DFT results

| Formula | Symmetry | System | Theory | ⁶⁹Ga nuclear quadrupole coupling eQV_zz/h [MHz] | η_EFG | Integrated spin magnetization in the atom's Voronoi volume [electrons] | PAW-sphere s spin population of the atom [electrons] | Spin-up minus spin-down p occupation in the atom's PAW sphere [electrons] | d-orbital spin population in the atom's PAW sphere [electrons] |
|---|---|---|---|---|---|---|---|---|---|
| wurtzite GaN | P63mc | interstitial Mo, charge +2, spin 1, about Cs symmetry, nucleus: Ga with 4 N at 1.83 to 2.06 Å and 1 Mo at 2.43 Å, 2.43 Å from the atom with the most spin, mean of 2 alike | hybrid DFT (HSE06) | -60.1 | 0.18 | 0.024 | -0.003 | 0.001 | 0.015 |